the Al monomer at an A step (square microfacet) on Pt(111) was studied in PBEsol, where its nearest-neighbour distance to Pt at the foot of the step equals 2.44 angstrom, its Bader charge at the step's foot equals 1.77 e and its Hirshfeld local magnetic moment magnitude at the bottom of the step equals 0.00 μ_B.

an Ir adatom on a pseudomorphic monolayer of Pt on Ir(111) was studied in r2SCAN+rVV10 (remark: functionals disagree on its spin; the added element's arrangement is assumed), where its distance to the closest Pt atom at the energetically most favorable site equals 2.51 angstrom, its Δz from the clean surface's topmost atom, at the most stable binding site equals 1.95 angstrom, its Bader charge q in the most favorable site equals 0.05 e, its size of the adatom's Hirshfeld spin moment at its lowest-energy binding site equals 1.11 μ_B and its ΔE_hcp-fcc equals 0.103 eV.